Within r2SCAN, Ba2EuReO6 [I4/m] is found to have a per-atom electron population of the occupied Ba(5p) states of 5.9, a DOS-weighted average of E − EF over occupied Ba 5p states of -13.48 eV, a per-atom electron population of the occupied Eu(5d) states of 1.2, a DOS-weighted average of E − EF over occupied Eu 5d states of -4.74 eV, a per-atom electron population of the occupied Eu(4f) states of 6.6 and a DOS-weighted average of E − EF over occupied Eu 4f states of -0.54 eV.